optB88-vdW//rev-vdW-DF2 predicts that the reaction Ru(dmbd)(CO)3* → Ru(dmbd)(CO)2* + CO* on Ru(0001) precovered with 7.5 NH per nm² (1.59 nm² cell, dmbd: 2,3-dimethylbutadiene) (remark: the same calculation in rev-vdW-DF2 missed its lab check on clean surfaces' barriers; a ligand is bound by another atom than usual; the layer has a lower arrangement that the search missed) has an Ea from the adsorbed reactant of 0.15 eV.
rev-vdW-DF2 gives the surface reaction CH3CH2OH_ads → CH3CH2O_ads + H_ads on Rh(111) with 3.0 × 10¹⁴ cm⁻² of preadsorbed CH2CHCH2 (periodic surface cell of 1.01 square nanometres) (remark: this method missed its lab check on clean surfaces' barriers) an Ea from the adsorbed reactant of 0.66 eV and an activation energy of the reverse reaction from the separately adsorbed products of 0.84 eV.